Calculated properties

compound & symmetry & theory & DOS(EF) (with SOC) [per eV per atom] \\
\hline
CaP2U & R-3m & r2SCAN & 0.66 \\